Calculated properties

quartz (silicon(IV) oxide) (P3$_2$21), germanium-lithium pair (Ge$_{Si}$–Li$_{i}$), charge 0, spin 1/2, about C1 symmetry, nucleus: Si with 4 O at 1.61 to 1.63 Å, 3.3 Å from the atom with the most spin by r2SCAN on HSE06 geometries (remark: this charge is never the stable one) -> net spin on the atom (in its Voronoi cell) 0.002 electrons
gaseous MoCl5, name: molybdenum pentachloride by G0W0@ωB97X-D3(BJ)//ωB97X-D3(BJ) (remark: not checked against measurements) -> binding energy of occupied level 1 (counted from the highest, with levels of like energy grouped) 9.6 eV, binding energy of occupied level 2 (counted from the highest, with levels of like energy grouped) 10.9 eV, binding energy of occupied level 3 (counted from the highest, with levels of like energy grouped) 11.3 eV, binding energy of occupied level 4 (counted from the highest, with levels of like energy grouped) 11.5 eV, binding energy of occupied level 5 (counted from the highest, with levels of like energy grouped) 11.7 eV, binding energy of occupied level 6 (counted from the highest, with levels of like energy grouped) 12.3 eV
amorphous In-Zn mixed oxide with a molar In-to-Zn ratio of 2:1, Zn atom (bonded to 4 O; 3.42 Å from the defect) at interstitial H (charge +1; as a hydroxyl; nearest metals Zn at 2.4 Å, Zn at 2.5 Å, In at 2.6 Å, Zn at 2.6 Å and Zn at 3.0 Å) by HSE06 on r2SCAN geometries (remark: such values missed their lab check; a learned potential made the glass) -> quadrupole coupling C_Q of ⁶⁷Zn -10.9 MHz
amorphous Ga-Zn mixed oxide with a molar Ga-to-Zn ratio of 1:2, O atom (neighbours Zn at 1.94 Å (which has 4 O), Ga at 1.95 Å (5 O), Zn at 2.00 Å (5 O), Zn at 2.06 Å (5 O)), no defects, quench #3, broadening = 1 eV, energy calibrated to expt. ZnO peak by r2SCAN with half a core hole (remark: such values missed their lab check; a learned potential made the glass) -> onset of the O K-edge absorption (where the cross-section reaches 0.25 Mb) 532.42 eV, centroid of the O K-edge absorption (over 528 to 548 eV) 539.20 eV, peak energy of the O K-edge absorption (1st of 2 peaks) 535.1 eV, peak energy of the O K-edge absorption (2nd of 2 peaks) 540.8 eV
3-atom niobium nucleus on clean TiN(111) (Ti-terminated), most stable of the structures adsorbed flat by DFT (PBEsol) (remark: includes a change of the slab's own moment; the slab's magnetism may be an artefact) -> shortest Nb-Nb distance within the cluster 2.61 Å, shortest distance to a surface Ti atom 2.62 Å, net Bader charge on the cluster -1.27 e, net Hirshfeld spin moment on the cluster 0.0 μB, adhesion energy against the free cluster frozen in this shape (positive if bound) 11.60 eV
aqueous cleavage of the Ge-H bond of GeH3-H by F⁻ with NH4⁺, 3 extra explicit H2O, [preassociated etchant] = 1 M, direct route, no adduct by PBE0-D3(BJ)/SMD//B3LYP-D4 (remark: this method missed its lab check; ωB97M-V's barriers for Ge and SiGe are far above those from measured etch rates) -> Gibbs energy barrier at 25 °C (largest rise from the reactants or any minimum reached first) 140.9 kJ/mol, log10 of the Eyring rate per bond in s⁻¹ (25 °C, 1 mol/L of preassociated etchant) -11.9
GB diffusion of Bi in the Σ5 (310)[001] symmetric tilt GB of fcc Rh by RPBE (remark: the same calculation in r2SCAN missed its lab check) -> migration barrier of the pair of substitutional Bi and a vacancy on Rh sites (along [001]) 1.57 eV, migration barrier of the pair of substitutional Bi and a vacancy on Rh sites (along [1-30]) 1.67 eV
bare Mo(110), band of the Al-C stretch of CH3 bonded to Al (mixed with the rock of CH3 bonded to Al; one mode per cell) at the reacting site after the step AlMe2(OiPr) → AlMe(OiPr)* + Me*, 1.1 nm² cell by r2SCAN+rVV10 (remark: the product may have lower forms) -> mean length of the stretching bonds 1.959 Å, Cartesian force constant between the bond's two atoms (along the bond) 11.5 eV/Å², share of the named motion in the band 63 %
diffusion of the Mo self-interstitial along the coincidence interface of tetragonal MoSi2(110) with Ta-terminated WC-type TaN(0001), coincidence-site match of 4:9 surface cells, θ = 0.1°, TaN strain 2.8%, 2.5% by r2SCAN meta-GGA (remark: this method missed its lab check; an idealized interface; may depend on the cell's width; the defect's lowest form includes an antisite, and might come apart) -> segregation energy from the same defect in bulk MoSi2 (negative if bound) -3.56 eV
amorphous In-Zn mixed oxide with a molar In-to-Zn ratio of 1:2, O atom (of a hydroxyl; neighbours Zn at 1.89 Å (which has 4 O), Zn at 1.94 Å (4 O), Zn at 2.05 Å (4 O); H at 1.060 Å; 1.06 Å from the defect) at interstitial H (charge +1; as a hydroxyl; nearest metals Zn at 2.4 Å, Zn at 2.4 Å, Zn at 2.5 Å, Zn at 2.6 Å and In at 2.6 Å) by LAK with a full core hole on r2SCAN geometries (remark: such values missed their lab check; a learned potential made the glass) -> shift of the onset of the O K-edge absorption (relative to the same atom without the defect) 1.39 eV, shift of the centroid of the O K-edge absorption (relative to the same atom without the defect) 1.20 eV
otherwise H-covered Si(001)-2×1, with its top layer of Ge, reaction GeH2C4H9* → GeH3* + CH2C(CH3)2(g) (β-hydride elimination; the group's β H atom goes to the Ge atom that bore the alkyl) at the two atoms of one dimer (Ge-GeH2C4H9 and Ge-H), 2.36 nm² supercell by RPBE//r2SCAN+rVV10 (remark: not checked against measurements) -> activation barrier 3.29 eV, reverse barrier (from the adsorbed products) 2.49 eV
interstitial Si near the interface of HfO2/SiO2 on Si(001), 2.2 Å into the amorphous SiO2 from interface 2, the first interface of SiO2 with HfO2, bonded to 4 O at charge +2, bonded to 2 O at charge 0, Fermi level at the VBM of Si, against Si by r2SCAN meta-GGA (remark: one site in one model; includes a wider rearrangement of the stack; the defect moves or rebonds away from this site; not converged with the cell's size; its depth differs with its charge; not checked against measurements) -> formation energy (charge +2) 1.16 eV